## NaFeAs (space group P4/nmm, no. 129), Fe-site Co (Co<sub>Fe</sub>), site fraction 1/8
DFT (PBEsol) results
substitution energy E<sub>sub</sub>: -0.36 eV

## InGa5P6 (space group P3m1), Ge substituting for Ga (site 3 of 5), 1 in 15
DFT (PBEsol) results
substitution energy E<sub>sub</sub>: 1.39 eV

## Ti<sub>2</sub>CSn MAX phase, Sn-site Pb (Pb<sub>Sn</sub>), site fraction 1/8
DFT (PBE) results
substitution energy E<sub>sub</sub>: 0.67 eV

## K2NiF4 (space group I4/mmm), Cr substituting for Ni, 1 in 4
AM05 results
remark: doubtful: it includes the strain energy of another functional's geometry
substitution energy E<sub>sub</sub>: -2.02 eV

## Si<sub>4</sub>C<sub>3</sub>Ge (space group I-42m, no. 121), C-site N (N<sub>C</sub>) (site 1 of 2), site fraction 1/12
rSCAN results
remark: doubtful: it includes the strain energy of another functional's geometry
substitution energy E<sub>sub</sub>: -0.34 eV

## Ga5AlP4As2 (space group P3m1), Zn substituting for Ga (site 3 of 5), 1 in 15
DFT (PBE) results
remark: doubtful
substitution energy E<sub>sub</sub>: 0.71 eV

## Ba<sub>2</sub>SnTiO<sub>6</sub> (space group Fm-3m, no. 225), Sn-site Hf (Hf<sub>Sn</sub>), site fraction 1/4
DFT (PBEsol) results
substitution energy E<sub>sub</sub>: -5.81 eV

## AgAl<sub>5</sub> (space group C2/m, no. 12), Ag-site Cd (Cd<sub>Ag</sub>), site fraction 1/6
TPSS results
remark: doubtful: it includes the strain energy of another functional's geometry
substitution energy E<sub>sub</sub>: 0.60 eV